{"formula": "germanium", "case": "(311) face, 3.5-Å-thick slab passivated with hydrogen", "xc": "DFT-PBE", "ionisation energy [eV]": 5.5}
{"formula": "Ge₃Si₃P₄As₂", "case": "atomically thin sheet", "xc": "DFT-r2SCAN", "remark": "doubtful", "ionisation energy [eV]": 5.7}